low-density amorphous InGaZnO4 (4.75 g/cm³), O atom (bonded to 2 In and 1 Ga; 3.14 Å from the defect) at an O vacancy holding one H (charge +1; as H on metal; the missing O was bonded to 1 In, 1 Ga and 1 Zn; nearest metals Zn at 1.8 Å, Ga at 2.2 Å, In at 2.2 Å, Ga at 3.2 Å and Zn at 3.7 Å)
functional: LAK on r²SCAN geometries
remark: such values missed their lab check; a learned potential made the glass; the sign means little, as η is near 1
quadrupole coupling C_Q of ¹⁷O: 4.65 MHz